Within HSE06, Co substituting for Al in w-AlN (charge -1, spin 3/2, about C3v symmetry, nucleus: Al with 4 N at 1.86 to 1.90 Å, 3.07 Å from the atom with the most spin, mean of 3 alike) is found to have an e²qQ/h of ²⁷Al of -2.84 MHz, a nuclear quadrupole coupling asymmetry η of 0.01, an atomic spin population (Voronoi partitioning) of 0.004 electrons, a spin-up minus spin-down p occupation in the atom's PAW sphere of 0.001 electrons and an atomic d spin population ρ<sub>d</sub> (PAW sphere) of 0.001 electrons.
Ag substituting for Al in α-Al<sub>2</sub>O<sub>3</sub> (R-3c, no. 167) (charge +1, spin 1/2, about C1 symmetry, nucleus: Al with 6 O at 1.82 to 1.99 Å, 2.85 Å from the atom with the most spin) was studied in DD-PBE0 on HSE06 geometries, where its e²qQ/h of ²⁷Al equals -2.32 MHz and its atomic spin population (Voronoi partitioning) equals -0.003 electrons.